DFT results

Within rev-vdW-DF2, the reaction Ti(NH2)(Cp)* → TiCp(NH)* + H* on N/Ti-terminated TiN(100) (remark: this method missed its lab check) is found to have an intrinsic activation energy of the surface step, from the adsorbed reactant of 1.06 eV.

Within transition-state theory on RPBE//r2SCAN+rVV10, the reaction O-Hf(OMe)3* + H2O → O-Hf(OH)(OMe)2* + MeOH (co-reactant's ligand exchange; following O-H* + Hf(OMe)4 → O-Hf(OMe)3* + MeOH; the grafted Hf is bonded to one O and one OH of the surface) on α-cristobalite SiO2(101) with 4.9 single silanols per nm² (1.63 nm² cell) (remark: r2SCAN+rVV10 missed its lab check on barriers; the products lie above the transition state) is found to have a lg(k/s⁻¹), adsorbed state → TS, at 100 °C of 8.3, a lg(k/s⁻¹), adsorbed state → TS, at 200 °C of 9.2, a lg(k/s⁻¹), adsorbed state → TS, at 300 °C of 9.7 and a lg(k/s⁻¹), adsorbed state → TS, at 400 °C of 10.1.

Within LC-ωPBE-D3(BJ)/SMD//B3LYP-D4, the aqueous cleavage of the Si-Ge bond of Si(GeH3)(OH)2-GeH3 (a cluster model of SiGe) by HF2⁻ (no further explicit waters, etchant at 1 mol/L, associative path) (remark: this method missed its lab check; the change with temperature is unreliable; with so few waters the separated reactants lie too high, so the etchant seems too reactive; ωB97M-V's barriers for Ge and SiGe are far above those from measured etch rates) is found to have a common logarithm of the transition-state theory (TST) rate per bond per second in 1 molar etchant at 80 °C of 5.3.

a near-interface Si dangling bond with two C and one N back-bonds at nitrided SiO2 on 4H-SiC(11-20) (0.6 Å into the 4H-SiC from interface 2, total charge 0, reaction: Si• + H2O → Si-OH + H) was studied in HISS (remark: one path at one site in one model; the bonds that change differ from those named; an end point may not be fully relaxed; the path dips below its start; the reactants have a lower arrangement; not checked against measurements), where its initial-state energy relative to the isolated neutral dangling bond and gas-phase H2O equals -0.03 eV.

Within HSE06 on r2SCAN geometries, a Ga atom (bonded to 4 O; 2.39 Å from the defect) at interstitial H (charge -1; as a hydroxyl; nearest metals Zn at 2.3 Å, Ga at 2.4 Å, Ga at 2.4 Å, In at 2.8 Å and In at 2.9 Å) in a-In–Ga–Zn–O with cation ratio In:Ga:Zn = 2:2:1 (remark: such values missed their lab check; a learned potential made the glass; it may ionize in a larger cell; metals trap two of the electrons, and in HSE06 such forms are almost never as stable as charge +1) is found to have a gallium-71 quadrupolar coupling C_Q of -17.2 MHz.

Within ωB97X-D3(BJ), gaseous aniline is found to have a r(N–H) of 1.008 angstrom, a r(N–C) of 1.399 angstrom, a shortest bond distance r(C–C) of 1.394 angstrom, a longest C–C bond distance of 1.404 angstrom and a r(C–H) of 1.095 angstrom.

Within HSE06 ΔSCF on r2SCAN+rVV10 geometries, a surface Hf atom (bonded to 3 O and 4 F, and to N of the adsorbate; 2.1 Å below the adsorbate-free surface's top heavy atom) beside intact adsorbed pyridine on fluorinated monoclinic HfO2(-111), with 18.3 F per nm² (coverage 0.76 per nm²) (remark: its lab check passed, but had no case like this; the surface is metastable, as it has a lower form; a bond of the surface opens; less sure for a transition metal in a compound) is found to have a Hf 4f7/2 relative binding energy (substrate line set to zero) of 0.91 eV.

Within HSE06-D3(BJ)//r2SCAN+rVV10 with a ωB97M-V cluster correction, the reaction GeH4(g) → GeH3* + H* (dissociative adsorption; GeH3 goes to the Si atom and H to the Ge atom) at two bonded surface atoms (bare Si and bare Ge) on otherwise H-passivated Si(110) surface (1.25 nm² supercell) (remark: r2SCAN+rVV10 missed its lab check on barriers; a lower path may exist; one fragment hasn't reached its own site) is found to have an energy barrier measured from the adsorbed state of 0.69 eV, an ETS − E(separated reactants) of 0.29 eV and an overall energy barrier (largest rise from any state to a later one) of 0.69 eV.

The reaction Ga(CH3)3(g) + H* → Ga(CH3)2* + CH4(g) (exchange with a surface group; the two bonds swap partners) at a surface Si atom on H-Si(110) surface (cell area 1.25 nm²) was studied in rev-vdW-DF2//r2SCAN+rVV10 (remark: not checked against measurements), where its reaction barrier with respect to the adsorbed initial state equals 1.21 eV, its barrier height measured from the separated reactants equals 0.80 eV, its back-reaction barrier from the surface-bound products equals 1.76 eV and its overall energy barrier including desorption (largest rise from any state to a subsequent one) equals 1.21 eV.

Within r2SCAN with spin–orbit coupling, Pd2Sb in #36 (after r2SCAN structural relaxation, unit cell with a < c < b) is found to have an areal ballistic conductance for transport normal to the (111) plane of 0.274 ×10¹⁵ S/m².

Within LAK on r2SCAN geometries, a Ga atom (bonded to 4 O; 3.30 Å from the defect) at an O vacancy holding two H (charge 0; as two H on metals; the missing O was bonded to 4 In; nearest metals In at 2.1 Å, In at 2.3 Å, In at 2.3 Å, In at 2.5 Å and Zn at 3.5 Å) in amorphous InGaZnO4 of low density (5.53 g/cm³) (remark: such values missed their lab check; a learned potential made the glass; the structure isn't a minimum in HSE06) is found to have a gallium-71 quadrupolar coupling C_Q of 18.7 MHz.

Within ωB97M-V/SMD//B3LYP-D4, the third transition state in the aqueous cleavage of the Si-N bond of Si(OH)F2-NHSiH3 (a cluster model of silicon nitride) by F⁻ (3 further explicit waters, etchant at 1 mol/L, associative path; at this point: Si-F forms) is found to have a Wiberg index of the scissile Si–N bond to the leaving group of 0.42, an IAO partial charge of the central Si of 1.93 e, a charge of the departing N atom in the intrinsic atomic orbital basis of -0.95 e and a Wiberg index of the developing Si···F bond of 0.13.